Task: estimate the TASK on r2SCAN geometries result for Ta-substituted α-Ga2O3 (R-3c) ([Ta] = 1.3×10²¹ cm⁻³, 3.12% of Ga sites) (neutral-dopant supercell, cell held at the pristine r2SCAN lattice, point symmetry 1 at the site, spin-orbit coupling omitted) (remark: not checked against measurements; another form is close in energy, and other methods may prefer it; dopant states pin the Fermi level, so the carrier count is an estimate).
Answer: E − E_VBM of the second-lowest majority-spin Ta d level in the conduction band, band average 5.56 eV, lower edge of the second-lowest majority-spin Ta d resonance in the conduction band relative to the valence band maximum 5.51 eV, maximum energy of the second-lowest majority-spin Ta d level within the conduction band above the VBM 5.63 eV, tantalum (Ta) d level filling, second-lowest majority-spin level in the conduction band 27 % and Ta-projected weight of the second-lowest majority-spin Ta d level within the conduction band 66 %